Simulation summary

| formula | space group | case | method | remark | substitution energy [eV] |
|---|---|---|---|---|---|
| monoclinic Al₆IrRh₅ | C2/m | Zn-for-Al substitution (next to 2 Ir and 6 Rh), on 1 of 18 sublattice sites | DFT-HSE06 | - | 0.9 |
| orthorhombic Fe₃O₃S₂Sr₂ | Pbam | N-for-S substitution, on 1 of 8 sublattice sites | DFT-PBEsol | - | 2.5 |
| orthorhombic N₄Sc₃Zr | Cmmm | O-for-N substitution (next to 4 Sc and 2 Zr), on 1 of 16 sublattice sites | DFT (LDA) | doubtful: it includes the strain energy of another functional's geometry | -2.1 |
| triclinic C₄MoTiZr₂ | P1̄ | P-for-C substitution (next to 2 Mo, 1 Ti and 3 Zr), on 1 of 16 sublattice sites | DFT-PBEsol | - | 0.3 |
| trigonal Cd₄Se₅TeZn₂ | P3m1 | Br-for-Se substitution (site 2 of 5), on 1 of 15 sublattice sites | PET-OMat-S (machine-learned potential) | - | 0.2 |
| tetragonal AsCaNNi | P4/nmm | Ba-for-Ca substitution, on 1 of 8 sublattice sites | PET-OMAD-S (machine-learned potential) | - | 1.0 |
| tetragonal CoCr₂ | I4/mmm | Al-for-Co substitution, on 1 of 9 sublattice sites | DFT-PBEsol | - | 0.0 |
| MoSi2-type PdTi₂ | I4/mmm | Nb-for-Ti substitution, on 1 of 18 sublattice sites | DFT-PBEsol | - | 0.6 |
| tetragonal HgLi₂SnTe₄ | I4̄2m | Cd-for-Hg substitution, on 1 of 4 sublattice sites | DFT (LDA) | doubtful: it includes the strain energy of another functional's geometry | -0.2 |
| Zr6N5 | C2/m | C substituting for N (site 1 of 3), 1 in 15 | DFT-r2SCAN | - | 1.3 |
| tetragonal Ag₂CuPS₄ | I4̄ | Ge-for-P substitution, on 1 of 4 sublattice sites | DFT-PBEsol | - | 0.1 |
| orthorhombic MoNNa₅O₄ | Cmcm | Ge-for-N substitution, on 1 of 4 sublattice sites | DFT (LDA) | doubtful: it includes the strain energy of another functional's geometry | 3.5 |
| orthorhombic FeGe₈Y₄ | Pmm2 | Si-for-Ge substitution (site 1 of 8), on 1 of 16 sublattice sites | DFT-r2SCAN | - | 0.3 |
| trigonal CdPb₂SeTe₂ | P3̄m1 | Bi-for-Te substitution, on 1 of 8 sublattice sites | DFT-r2SCAN | - | 1.8 |
| 1T-Te₂Ti | P3̄m1 | Ta-for-Ti substitution, on 1 of 9 sublattice sites | rVV10 | - | 1.2 |
| orthorhombic Cd₄S₄SeZn | Imm2 | Ag-for-Cd substitution (site 4 of 4), on 1 of 12 sublattice sites | r2SCAN+D3(BJ)-ATM | - | 2.3 |
| LaTaO4 | Cmc21 | Ce substituting for Ta, 1 in 4 | DFT-r2SCAN | doubtful: it includes the strain energy of another functional's geometry | 2.5 |
| Mg2Al2Se5 | P-3m1 | In substituting for Al, 1 in 8 | r2SCAN+D3(BJ) | - | 0.8 |
| orthorhombic Al₅Ga₃P₈ | Amm2 | Zn-for-Ga substitution (site 2 of 2), on 1 of 6 sublattice sites | SOGGA | doubtful: it includes the strain energy of another functional's geometry | 1.1 |
| triclinic Hf₂NbTe₈Ti | P1 | Se-for-Te substitution (site 8 of 8), on 1 of 16 sublattice sites | PET-OMAD-S (machine-learned potential) | doubtful: it includes the strain energy of another functional's geometry | -0.7 |
| Ba2LaNbO6 | C2/m | Ir substituting for Nb, 1 in 4 | DFT-r2SCAN | doubtful: two programs disagree under PBEsol | 7.7 |
| tetradymite-type Sb₂SeTe₂ | - | Cl-for-Te substitution, on 1 of 14 sublattice sites | HSE06+D3(BJ) | doubtful: it includes the strain energy of another functional's geometry | -0.1 |
| monoclinic CoPd₃Si₄ | Pm | As-for-Si substitution (site 4 of 4), on 1 of 16 sublattice sites | DFT-PBEsol | - | 0.8 |
| rhombohedral Ge₂MnSe₄ | R3̄m | Ti-for-Mn substitution, on 1 of 4 sublattice sites | r2SCAN+rVV10 | - | -1.5 |
| tetragonal Ga₅Pd | I4/mcm | Ni-for-Pd substitution, on 1 of 4 sublattice sites | PET-OMat-S (machine-learned potential) | - | 0.5 |
| IrO2 | P42/mnm | Pd substituting for Ir, 1 in 8 | DFT-HSE06 | - | 1.7 |
| orthorhombic Al₃GeV₁₂ | Pmmm | Zn-for-Al substitution (site 2 of 2), on 1 of 6 sublattice sites | DFT-HSE06 | - | 1.0 |
| AlB2-type B₂Ti | - | Br-for-B substitution, on 1 of 16 sublattice sites | SevenNet-l3i5 (machine-learned potential) | - | 6.0 |
| rhombohedral BaPdZn₂ | R3m | Hg-for-Zn substitution (site 2 of 2), on 1 of 16 sublattice sites | AM05 | doubtful: it includes the strain energy of another functional's geometry | -0.1 |
| tetragonal AgAuMg₂ | P4/mmm | Cd-for-Mg substitution, on 1 of 16 sublattice sites | DFT-r2SCAN | - | 0.5 |
| BiNiF6 | R-3 | Cd substituting for Ni, 1 in 4 | DFT-r2SCAN | doubtful: the cells may differ in a second way, such as a distortion that only some of them made, so their differences needn't come from the stated change | -0.1 |
| β-Si₂Sr | - | Ba-for-Sr substitution, on 1 of 10 sublattice sites | DFT-HSE06 | - | 0.1 |